{"compound": "tetragonal MnIr4CuGa2", "space_group": "P4/mmm", "method": "r²SCAN", "closest Ir–Cu contact distance [Å]": 2.60, "closest Ir–Ga contact distance [Å]": 2.60, "closest Mn–Ir contact distance [Å]": 2.60}
{"compound": "NdPt2", "space_group": "Fd-3m", "method": "r²SCAN", "remark": "metallic, and in good metals electrons carry most of the heat", "Pugh ratio (K/G)": 2.25, "longitudinal elastic wave velocity (vl) [km s⁻¹]": 4.19, "shear sound velocity [km s⁻¹]": 2.21, "average sound velocity [km s⁻¹]": 2.48, "Debye temperature [K]": 274, "minimal lattice thermal conductivity (k_min) [W/mK]": 0.66}
{"compound": "Ba2Rh3Ge", "space_group": "R-3m", "method": "r²SCAN", "average Ba Bader charge [e]": 1.08, "average Rh Bader charge [e]": -0.65, "average Ge Bader charge [e]": -0.22}
{"compound": "orthorhombic K4H3Cl", "space_group": "Cmmm", "method": "r2SCAN+rVV10 shifted to the HSE06 gap", "static refractive index n(0)": 1.57, "electronic contribution to the dielectric constant": 2.47, "real refractive index (589 nm)": 1.61, "birefringence Δn at long wavelengths": 0.001, "Δn at 589 nm": 0.002, "Vd": 23}
{"compound": "rhombohedral LaTaN2", "space_group": "R-3m", "method": "r²SCAN", "N(EF) with SOC [per eV per atom]": 0.36, "cohesive energy per atom with spin-orbit coupling (SOC) [eV per atom]": 6.63}
{"compound": "Y3Hf3Rh9Si2", "space_group": "P-62m", "method": "r²SCAN", "ρλ figure of merit along the worst transport axis [×10⁻¹⁶ Ω m²]": 87.8}
{"compound": "triclinic WSe4At", "space_group": "P-1", "method": "r2SCAN+rVV10", "formation energy relative to the convex hull [meV atom⁻¹]": 33, "crystal density [g/cc]": 6.95, "ΔEf with SOC [eV per atom]": -0.256}
{"compound": "monoclinic Ca2BiCrO6", "space_group": "P21/m", "method": "HSE06", "theoretical lowest direct bandgap [eV]": 1.90, "theoretical band gap including spin-orbit coupling [eV]": 1.90}
{"compound": "hexagonal LaCrSi3", "space_group": "P63/mmc", "method": "r²SCAN", "saturation magnetization [T]": 0.24, "spin polarisation P(EF) [%]": -8}
{"compound": "monoclinic C10H8O2", "space_group": "P21", "method": "r2SCAN+rVV10", "average C Bader charge [e]": 0.19, "average H Bader charge [e]": 0.06, "average O Bader charge [e]": -1.20}
{"compound": "monoclinic Sr2GeAsN", "space_group": "P21/m", "method": "r²SCAN", "electron effective mass for density of states calculations [mₑ]": 0.42, "effective density of states in the conduction band at room temperature [cm^-3]": 6.9e+18, "energy separation to the next conduction band [eV]": 0.76, "mh* [mₑ]": 0.61, "density of states effective mass of holes [mₑ]": 1.5, "valence band effective density of states Nv at room temperature [cm^-3]": 4.5e+19}
{"compound": "orthorhombic Sr2InSi2", "space_group": "Cmmm", "method": "r²SCAN", "interband part of Im ε(ω) at a photon energy of 0.5 eV": 9.8, "interband part of Im ε(ω) at a photon energy of 0.75 eV": 9.0, "interband part of Im ε(ω) at a photon energy of 1 eV": 13, "interband part of Im ε(ω) at a photon energy of 1.25 eV": 14, "interband part of Im ε(ω) at a photon energy of 1.5 eV": 15, "interband part of Im ε(ω) at a photon energy of 2 eV": 13}